Calculated properties

Crystal	Symmetry	System	Theory	Remark	Result
gas-phase abstraction Sc(Me-amd)Cp2 + H → Sc(CH3NC(CH3)NCH2)Cp2 + H2	-	Me-amd: N,N'-dimethylacetamidinate	PW6B95-D3(BJ)//ωB97X-D3(BJ)	the same calculation in ωB97M-V missed its lab check on activation energies	activation enthalpy ΔH‡ at 298 K for the doublet pathway from isolated reactants -4.3 kJ/mol
InP(110) (clean surface)	-	Ru atom (in O3Ru; bonded to 3 O, and to In of the surface) of reacted RuO4 (split into O3Ru (on In and P) and O (on In and P)), coverage 0.68 per nm²	r2SCAN on r2SCAN+rVV10 geometries	other products may be lower	Q_Bader of Ru (ground state) 0.92 e
MgO	Fm-3m	Ga on Mg's site next to N on O's site, charge +1, spin 1/2, about C2v symmetry, nucleus: Mg with 5 O at 2.04 to 2.13 Å and 1 N at 2.17 Å, 2.17 Å from the atom with the most spin, mean of 4 alike	HSE06 hybrid DFT	the sign means little, as η is near 1	e²qQ/h for ²⁵Mg -1.14 MHz; EFG asymmetry parameter η 0.95
Cu ad-cluster of 5 atoms on Si(111) with full H termination, one H to each top Si atom	-	lowest form found, unreacted with the surface	r2SCAN+rVV10	this method missed its lab check; an atom lies within the surface; includes the cost of raising sunken adatoms to the surface; includes a change of depth between the clusters; a larger cell may hold a lower, longer shape; rests on an intact structure that is metastable against reacting with the surface	adatom detachment energy (one atom, final state an isolated adatom) 0.56 eV
amorphous InGaZnO_x (In/Ga/Zn molar ratio 2/1/1)	-	O atom (neighbours Ga at 1.86 Å (which has 4 O), Ga at 1.90 Å (3 O), Zn at 1.99 Å (4 O); 3.15 Å from the defect) at an O vacancy with one H 2.6 Å away (charge -1; as H on metal; the missing O was bonded to 1 In, 1 Ga and 2 Zn; the metals nearest to the vacant site are Ga at 1.6 Å, In at 1.7 Å, Zn at 2.2 Å, Zn at 2.3 Å and Zn at 3.6 Å)	r2SCAN meta-GGA	not checked against measurements; a learned potential made the glass; metals trap two of the electrons, and in HSE06 such forms are almost never as stable as charge +1; without the cell's charged background, about 0.2 eV higher per unit of positive charge; with the core hole its sign may differ	initial-state oxygen 1s core-electron binding energy minus its mean value in the film without defects 0.16 eV; O 1s binding energy shift without final-state effects, relative to the same atom in the absence of the defect -0.42 eV
clean Ta(110) surface	-	surface Ta atom (bonded to 10 Ta, and to 2 Cl of the adsorbate; 0.1 Å above the adsorbate-free surface's top heavy atom; one of 2 alike) beside reacted MoCl5 (split into Mo (on Ta) and 5 × Cl (on Ta)), coverage 0.81 per nm²	PBEsol ΔSCF on r2SCAN+rVV10 geometries	its lab check passed, but had no case like this; other products may be lower	E_B(Ta 4f7/2) (E_F = 0, calibrated to one experimental line) 22.22 eV; Ta 4f7/2 binding energy shift relative to the substrate peak 0.65 eV
clean Ir(111) surface	-	surface Ir atom (bonded to 9 Ir, and to 2 C of the adsorbate; 0.3 Å above the adsorbate-free surface's top heavy atom; one of 2 alike) beside the adsorbed product of the step C5H5* → C5H4* + H* (earlier: Cp is adsorbed alone), coverage 0.98 per nm²	r2SCAN+rVV10	the product may have lower forms	min. Ir-Ir bond distance 2.72 Å; max. Ir-Ir bond distance 2.89 Å; minimum Ir–C bond distance to the adsorbed species 2.32 Å; longest surface–adsorbate Ir–C bond 2.33 Å
gaseous Te(SiH3)Cl	-	name: chloro(silyl)tellurium	G0W0@ωB97X-D3(BJ)//ωB97X-D3(BJ)	not checked against measurements	negative of the energy of occupied level 2 relative to vacuum, counted from the highest, degenerate levels grouped 10.4 eV; negative of the energy of occupied level 3 relative to vacuum, counted from the highest, degenerate levels grouped 12.1 eV; negative of the energy of occupied level 4 relative to vacuum, counted from the highest, degenerate levels grouped 12.3 eV; negative of the energy of occupied level 5 relative to vacuum, counted from the highest, degenerate levels grouped 12.8 eV; negative of the energy of occupied level 6 relative to vacuum, counted from the highest, degenerate levels grouped 13.2 eV; negative of the energy of occupied level 7 relative to vacuum, counted from the highest, degenerate levels grouped 13.5 eV
amorphous Ga-Zn mixed oxide with a molar Ga-to-Zn ratio of 1:1	-	Zn atom (bonded to 4 O; 3.73 Å from the defect) at an O vacancy holding one H (charge -1; as H on metal; the missing O was bonded to 2 Ga and 2 Zn; nearest metals Ga at 1.1 Å, Ga at 1.7 Å, Zn at 2.3 Å, Zn at 2.4 Å and Zn at 3.5 Å)	r2SCAN meta-GGA	not checked against measurements; a learned potential made the glass; metals trap two of the electrons; without the cell's charged background, about 0.2 eV higher per unit of positive charge; with the core hole its sign may differ	initial-state zinc 1s core-electron binding energy minus its mean value in the film without defects 0.03 eV; Zn 1s binding energy shift without final-state effects, relative to the same atom in the absence of the defect 0.13 eV
reaction NbI5(g) + SiH2Cl2(g) → Nb(SiHCl2)I4(g) + HI(g)	-	-	r2SCAN-D4//ωB97X-D3(BJ)	not checked against measurements	ΔH‡(298 K) relative to separated reactants on the singlet surface 91.5 kJ/mol
vanadium (V)	Im-3m	Cl at a vacancy trap site, vacancies in equilibrium, under 1 bar each of HCl and H2, if no compound forms	PBEsol on rescaled r2SCAN geometries	not checked against measurements; run without spin, though r2SCAN would give the crystal moments	log10 of the equilibrium concentration of dissolved Cl in atoms per host atom at 100 °C -26.5; log10 of the equilibrium concentration of dissolved Cl in atoms per host atom at 400 °C -16.3; log10 of the equilibrium concentration of dissolved Cl in atoms per host atom at 800 °C -11.5
β-ZrF4(100) bearing one additional ZrF4 unit	-	reaction Zr(OH)3* + F* → ZrF(OH)3(g) at the added Zr atom (originally bonded to 6 F), 1.54 nm² cell	RPBE//r2SCAN+rVV10	not checked against measurements	E_des(etch product) -0.16 eV